DFT results

crystal, space group, system, method, remark, result
wurtzite GaN, P63mc, "F on N's site next to Sc on Ga's site, net spin 1 μB at charge +1 and 0 μB at charge 0", DD-r2SCAN, one charge is never the lowest (negative U); it has rearranged away from the named sites, mass-weighted displacement ΔQ between charge states +1 and 0 4.13 amu^½ Å; maximum displacement of any atom between the q = +1 and q = 0 geometries 0.53 angstrom
A-type lanthana, -, "substitutional Hf on the La site (Hf_La), total spin moment of 0 μB in the +1 charge state and 1 μB in the 0 charge state, with a metastable structure in the +1 charge state", r2SCAN meta-GGA, a lower state was found; one charge is never the lowest (negative U), mass-weighted displacement ΔQ between charge states +1 and 0 2.57 amu^½ Å; maximum displacement of any atom between the q = +1 and q = 0 geometries 0.10 angstrom
c-silicon, -, "substitutional Al impurity complexed with a C interstitial defect (Al_Si–Cᵢ), total spin moment of 1 μB in the 0 charge state and 0 μB in the -1 charge state, with a metastable structure in the -1 charge state", HSE06 hybrid DFT, -, mass-weighted displacement ΔQ between charge states 0 and -1 0.89 amu^½ Å; maximum displacement of any atom between the q = 0 and q = -1 geometries 0.08 angstrom
antiferrodistortive STO, -, "substitutional Co on the Ti site (Co_Ti), M_tot = 4 μ_B at q = -1, M_tot = 3 μ_B at q = -2", HISS, depends on the cell's size; may include a distortion of the host itself, mass-weighted displacement ΔQ between charge states -1 and -2 2.12 amu^½ Å; maximum displacement of any atom between the q = -1 and q = -2 geometries 0.16 angstrom
anatase titania, #141, "substitutional Mg on the Ti site (Mg_Ti), M_tot = 2 μ_B at q = +2, M_tot = 1 μ_B at q = +1", HISS, the same atoms are lower as another defect, mass-weighted displacement ΔQ between charge states +2 and +1 2.38 amu^½ Å; maximum displacement of any atom between the q = +2 and q = +1 geometries 0.18 angstrom
wurtzite beryllia, -, "vacancy on the O sublattice (V_O), M_tot = 0 μ_B at q = 0, M_tot = 1 μ_B at q = -1", r2SCAN meta-GGA, one charge is never the lowest (negative U), mass-weighted displacement ΔQ between charge states 0 and -1 1.36 amu^½ Å; maximum displacement of any atom between the q = 0 and q = -1 geometries 0.19 angstrom
monoclinic zirconium dioxide, -, "substitutional C on the O site (C_O), oxygen site having 4 zirconium neighbours, mean distance 2.21 Å, excess of spin-up over spin-down worth 1 μB at charge -1 and 0 μB at charge -2", HISS, one charge is never the lowest (negative U), mass-weighted displacement ΔQ between charge states -1 and -2 1.92 amu^½ Å; maximum displacement of any atom between the q = -1 and q = -2 geometries 0.11 angstrom
O vacancy near the interface of amorphous Al₂O₃ on single-layer MoS₂, -, "within a-Al₂O₃, 6.2 Å beyond interface 1, first shell of 3 Al", HSE06+D3(BJ), one site in one model; one charge is only metastable; a nearby site is lower; a lower state of another sort isn't counted; includes a wider rearrangement of the stack; not converged with the cell's size; a lower structure may be missing; this method missed its lab check; includes rebonding, mass-weighted displacement ΔQ between charge states +2 and 0 18.9 amu^½ Å